The reaction O-Si(nPr)Cl2* + H2O → O-SiCl2(OH)* + C3H8 (co-reactant's ligand exchange; following O-H* + Si(nPr)Cl3 → O-Si(nPr)Cl2* + HCl; the grafted Si is bonded to one O of the surface) on α-cristobalite SiO$_{2}$(101) surface with a single-silanol density of 4.9 nm⁻² (surface cell area 1.63 nm²) was studied in transition-state theory on ωB97M-V//r2SCAN+rVV10 (remark: r2SCAN+rVV10 missed its lab check on barriers; a higher saddle may lie on the way), where its log10 of the gas-surface reaction rate in s⁻¹ per free site at a reactant gas pressure of 1 Torr and 100 °C equals -21.1, its log10 of the gas-surface reaction rate in s⁻¹ per free site at a reactant gas pressure of 1 Torr and 200 °C equals -16.4, its log10 of the gas-surface reaction rate in s⁻¹ per free site at a reactant gas pressure of 1 Torr and 300 °C equals -13.3, its log10 of the gas-surface reaction rate in s⁻¹ per free site at a reactant gas pressure of 1 Torr and 400 °C equals -11.1, its log10 of the rate constant in s⁻¹ from the adsorbed state at 100 °C equals -18.9 and its log10 of the rate constant in s⁻¹ from the adsorbed state at 200 °C equals -12.5.
Within transition-state theory on ωB97M-V//r2SCAN+rVV10, the reaction Si-H* + HfCl4 → Si-HfCl3* + HCl (ligand exchange on a hydrogen-ended surface) on Si(110), with one H on each top Si atom (1.25 nm² cell) (remark: not checked against measurements) is found to have a log10 of the gas-surface reaction rate in s⁻¹ per free site at a reactant gas pressure of 1 Torr and 100 °C of -22.6, a log10 of the gas-surface reaction rate in s⁻¹ per free site at a reactant gas pressure of 1 Torr and 200 °C of -17.4, a log10 of the gas-surface reaction rate in s⁻¹ per free site at a reactant gas pressure of 1 Torr and 300 °C of -14.0, a log10 of the gas-surface reaction rate in s⁻¹ per free site at a reactant gas pressure of 1 Torr and 400 °C of -11.6, a log10 of the rate constant in s⁻¹ from the adsorbed state at 100 °C of -16.5 and a log10 of the rate constant in s⁻¹ from the adsorbed state at 200 °C of -10.2.